N12 run on NSnTi₂ (P6₃/mmc), under biaxial strain of +1% in the (0001) plane finished: V/N = 14.3 Å³ per atom
rev-vdW-DF2 run on TiTeSe2 (Pm) finished: V/N = 23.0 Å³ per atom
SCAN+rVV10 run on HfPtS₈Zr₂ (P2/m) finished: V/N = 21.5 Å³ per atom
DFT (LDA) run on Rn (Fm-3m), started as R-3m finished: V/N = 54.8 Å³ per atom
r²SCAN+D3(BJ) run on carbon tetraiodide (CI₄) (Cmc2₁) finished: V/N = 39.3 Å³ per atom
CHGNet 0.3.0 (machine-learned potential) run on Co₃U (R-3m), under biaxial strain of +4.5% in the (0001) plane finished: V/N = 13.9 Å³ per atom
DFT-PBEsol run on MnSb₂Ti₆ (P-62m) finished: V/N = 17.0 Å³ per atom
PET-OMat-S (machine-learned potential) run on In₂LaPdSi (I4mm) finished: V/N = 22.8 Å³ per atom